Simulation summary

LAK on r2SCAN geometries predicts that an In atom (bonded to 6 O at 2.13 to 2.42 Å) in melt-quenched amorphous InGaZnO$_{4}$ (quench rate 3 K/ps) (defect-free, quenched sample 7) (remark: such values missed their lab check, which had only other elements; a learned potential made the glass) has a ¹¹⁵In C_Q of 188 MHz.